First-principles data

r2SCAN meta-GGA predicts that BaSiGe [P2/c, #13] has a mean distance from Si to its 3 nearest neighbours of 2.488 Å.

r2SCAN meta-GGA predicts that Si3Ge2C3 [C2] has a mean distance from Si to its 3 nearest neighbours of 2.037 Å and a mean distance from Ge to its 3 nearest neighbours of 2.049 Å.

r2SCAN meta-GGA gives Fe4Si7Ge [Imm2, #44] a mean distance from Si to its 3 nearest neighbours of 2.229 Å.

r2SCAN meta-GGA predicts that Si2Ge3C3 [Cm, #8] has a mean distance from Si to its 3 nearest neighbours of 2.096 Å and a mean distance from Ge to its 3 nearest neighbours of 2.041 Å.